Ga2S2Te in I4_1md was studied in HSE06@PBE, where its theoretical Eg equals 2.86 eV. Within PBE, the neutral C self-interstitial in TaSiC2 in P6_3mc (32-atom cell) is found to have an electronic DOS in a window of about ±0.4 eV centered on the Fermi energy of 0.325 states/eV per atom. Within r²SCAN, neutral H at an interstitial site in willemite-II trisilicon tetranitride in I-43d (28-atom cell) is found to have a largest host-atom relaxation distance of 0.087 Å. A substitutional Nb impurity at the Ta site in CrV4Ta in F-43m (1 in 4) was studied in r²SCAN, where its electronic DOS in a window of about ±0.4 eV centered on the Fermi energy equals 0.612 states/eV per atom. perovskite barium zirconium trisulfide in Pnma was studied in HSE06@PBE, where its theoretical widest band gap in the vicinity of the Fermi level equals 1.704 eV and its theoretical energy gap between occupied and unoccupied states equals 1.704 eV. As measured, it has a band gap of 1.73 eV (perovskite, direct, UV-Vis and photoluminescence). Within PBEsol, a substitutional In impurity at the Tl site in TlNaO2 in R-3m (1 in 7) is found to have a lattice parameter a of 3.349 Å, a c lattice constant of 16.49 Å, an average distance from the impurity site to the 6 nearest atoms of 2.216 Å and a change in average atomic volume of -1.169 %. The neutral Ga vacancy in Al2GaInN4 in Pm (32-atom cell, from the pure elements) was studied in PBE, where its formation energy equals 6.99 eV. A two-dimensional structure of Sb6Se2Te7 in C2/m (2 layers) was studied in HSE06, where its ionization energy equals 5.10 eV. A substitutional Al impurity at the Rh site in rutile rhodium(IV) oxide (1 in 8) was studied in PBE, where its ΔE_sub equals -4.95 eV. GeSiO4 in P2_1/c was studied in HSE06@PBE, where its theoretical Eg equals 4.56 eV. Neutral Ge on the S site in a sheet of germanium disulphide (36-atom cell) was studied in PBE (remark: doubtful), where its ionization energy equals 5.67 eV. A neutral Ga-on-In antisite (site 2 of 2) in In2GaAs3 in P3m1 (24-atom cell, from the pure elements) was studied in r²SCAN (remark: doubtful: it includes the strain energy of another functional's geometry), where its formation energy equals -0.10 eV.